{"formula": "baddeleyite-type HfO2", "case": "bromine dopant on an oxygen site, O site, CN = 3 (Hf), d_avg = 2.08 Å, M = 0 μB (q = +3), 1 μB (q = +2)", "xc": "DD-r2SCAN + one-dimensional multiphonon theory with HSE06 coupling", "remark": "it has rearranged away from the named sites; a lower electronic state was found; one charge is never the lowest (negative U); the host also self-traps holes; the repulsion is overstated; such values missed their lab check badly, and real capture can be far faster", "σp (direct multiphonon, 300 K, q = +2) [cm²]": 5.2e-21}
{"formula": "4H-SiC", "case": "vacancy–vacancy complex (V_C–V_C), on two quasi-cubic C lattice sites, total spin moment 1 μB in the +1 charge state and 0 μB in the 0 charge state", "xc": "r2SCAN + one-dimensional multiphonon theory with HSE06 coupling", "remark": "other routes probably dominate; such values missed their lab check badly, and real capture can be far faster", "σp (direct multiphonon, 300 K, q = 0) [cm²]": 1.3e-18}
{"formula": "diamond-cubic Ge", "sg": "Fd-3m", "case": "vacancy–bismuth complex (V_Ge–Bi_Ge), M_tot = 1 μ_B at q = 0, M_tot = 2 μ_B at q = -1", "xc": "HISS + one-dimensional multiphonon theory with HSE06 coupling", "remark": "the spin is unsure; from an extrapolated curve; other routes probably dominate; such values missed their lab check badly, and real capture can be far faster", "direct multiphonon electron capture cross-section at 300 K, charge state 0 [cm²]": 1.2e-24}
{"formula": "Si-I", "case": "scandium at a substitutional site, M_tot = 1 μ_B at q = 0, M_tot = 0 μ_B at q = -1", "xc": "r2SCAN + one-dimensional multiphonon theory with HSE06 coupling", "remark": "the carrier changes its orbital on the way; from an extrapolated curve; near or past the s-wave limit, so it only shows fast capture; such values missed their lab check badly, and real capture can be far faster", "σp (direct multiphonon, 300 K, q = -1) [cm²]": 1.7e-13}
{"formula": "β-Si3N4", "sg": "P63/m", "case": "antimony dopant on a silicon site, total magnetic moment 1 μB for q = 0 and 0 μB for q = -1, metastable configuration at q = -1", "xc": "r2SCAN + one-dimensional multiphonon theory with HSE06 coupling", "remark": "one charge is never the lowest (negative U); depends on where the coupling is taken; such values missed their lab check badly, and real capture can be far faster", "direct multiphonon electron capture cross-section at 300 K, charge state 0 [cm²]": 1.4e-15}
{"formula": "InGaZnO4", "sg": "P2/m", "case": "S on O's site, with its cations ordered, on the O site with 1 Ga + 3 In neighbours at a mean 2.15 Å, net spin 1 μB at charge +5 and 0 μB at charge +4, in a metastable form at charge +4", "xc": "r2SCAN + one-dimensional multiphonon theory with HSE06 coupling", "remark": "it has rearranged away from the named sites; one charge is never the lowest (negative U); an unsure charge correction; one charge would lose its carrier to a band; from an extrapolated curve; other routes probably dominate; such values missed their lab check badly, and real capture can be far faster", "direct multiphonon electron capture cross-section at 300 K, charge state +5 [cm²]": 4.4e-16}
{"formula": "wurtzite GaN", "sg": "P63mc", "case": "Si on Ga's site next to a vacancy of N, net spin 1 μB at charge +3 and 0 μB at charge +2, in a metastable form at charge +2", "xc": "DD-r2SCAN + one-dimensional multiphonon theory with HSE06 coupling", "remark": "one charge is never the lowest (negative U); the pair isn't bound at some charges; other routes probably dominate; the repulsion is overstated; such values missed their lab check badly, and real capture can be far faster", "σp (direct multiphonon, 300 K, q = +2) [cm²]": 3.1e-21}
{"formula": "α-quartz SiO2", "sg": "P3221", "case": "B on Si's site next to a vacancy of O, net spin 0 μB at charge +1 and 1 μB at charge 0, in a metastable form at charge +1", "xc": "HSE06 + one-dimensional multiphonon theory", "remark": "the carrier changes its orbital on the way; such values missed their lab check badly, and real capture can be far faster", "σp (direct multiphonon, 300 K, q = 0) [cm²]": 4.9e-20, "σp (direct multiphonon, 150 K, q = 0) [cm²]": 3e-20, "σp (direct multiphonon, 450 K, q = 0) [cm²]": 1.1e-19, "hole capture coefficient Cp at 300 K by direct multiphonon capture, initial charge state 0 [cm³/s]": 2.8e-13, "Ea(σp) near 300 K, q = 0 before capture [eV]": 0.04}
{"formula": "alpha-Al2O3", "case": "iron dopant on an aluminum site, M_tot = 4 μ_B at q = -1, M_tot = 3 μ_B at q = -2", "xc": "r2SCAN + one-dimensional multiphonon theory with HSE06 coupling", "remark": "other routes probably dominate; depends on where the coupling is taken; such values missed their lab check badly, and real capture can be far faster", "direct multiphonon electron capture cross-section at 300 K, charge state -1 [cm²]": 6.5e-20}
{"formula": "monoclinic ZrO2", "sg": "P21/c", "case": "sulfur dopant on an oxygen site, O site, CN = 3 (Zr), d_avg = 2.09 Å, M = 1 μB (q = +1), 0 μB (q = 0)", "xc": "r2SCAN + one-dimensional multiphonon theory with HSE06 coupling", "remark": "it has rearranged away from the named sites; one charge is never the lowest (negative U); the host also self-traps holes; from an extrapolated curve; depends on where the coupling is taken; such values missed their lab check badly, and real capture can be far faster", "σp (direct multiphonon, 300 K, q = 0) [cm²]": 7.2e-15}
{"formula": "hexagonal La2O3", "sg": "P-3m1", "case": "vacancy of O, on the O site with 6 La neighbours at a mean 2.73 Å, net spin 1 μB at charge +1 and 0 μB at charge 0", "xc": "HISS + one-dimensional multiphonon theory with HSE06 coupling", "remark": "other routes probably dominate; such values missed their lab check badly, and real capture can be far faster", "direct multiphonon electron capture cross-section at 300 K, charge state +1 [cm²]": 1.2e-15}
{"formula": "β-Ga2O3", "case": "vacancy on the gallium sublattice, Ga site, CN = 4 (O), d_avg = 1.84 Å, M = 3 μB (q = +2), 2 μB (q = +1)", "xc": "HISS + one-dimensional multiphonon theory with HSE06 coupling", "remark": "the same atoms are lower as another defect; the spin is unsure; the host also self-traps holes; the repulsion is overstated; such values missed their lab check badly, and real capture can be far faster", "σp (direct multiphonon, 300 K, q = +1) [cm²]": 2.4e-20}
{"formula": "zincblende Si0.5Ge0.5", "sg": "F-43m", "case": "vacancy–gallium complex (V_Si–Ga_Si), ordered alloy, total magnetic moment 0 μB for q = +1 and 1 μB for q = 0", "xc": "HSE06 + one-dimensional multiphonon theory", "remark": "the same atoms are lower as another defect; the carrier changes its orbital on the way; such values missed their lab check badly, and real capture can be far faster", "σp (direct multiphonon, 300 K, q = 0) [cm²]": 4.5e-14, "σp (direct multiphonon, 150 K, q = 0) [cm²]": 8.7e-14, "σp (direct multiphonon, 450 K, q = 0) [cm²]": 3e-14, "hole capture coefficient Cp at 300 K by direct multiphonon capture, initial charge state 0 [cm³/s]": 7.7e-07, "Ea(σp) near 300 K, q = 0 before capture [eV]": -0.03}